Simulation summary

When HfCp(NMe2)3 adsorbed on α-quartz SiO2(0001) with 9.7 geminal silanols per nm² (molecular adsorption, coverage 0.70 nm⁻²) is calculated with ωB97M-V//r2SCAN+rVV10 (remark: the same calculation in r2SCAN+rVV10 missed its lab check; at best metastable, as a reacted form is lower in r2SCAN+rVV10), the adsorption energy (negative if bound) is -0.85 eV.